First-principles data

Calculations on an anatase-type TiO₂–HfO₂ superlattice with (001) stacking (period of 2 + 2 cation planes, relaxed to zero stress, P21/m symmetry, axes a ≤ b referred to the ideal anatase cell) with r2SCAN+rVV10 (remark: not checked against measurements) yield a length of lattice vector a of 3.868 Å, a lattice parameter b of 3.911 Å, a unit-cell dimension c of 10.004 Å, a volume per formula unit of 37.81 Å3 and a maximum deviation of the cell angles from 90° of 2.1 °.
Calculations on wurtzite AlN with Gd on 16.7% of the cation sites ((0001) film at -1% biaxial strain, one quasi-random Al40Gd8N48 cell) with PBEsol (remark: not checked against measurements) yield an open-circuit longitudinal sound velocity along the c axis of 8.31 km/s.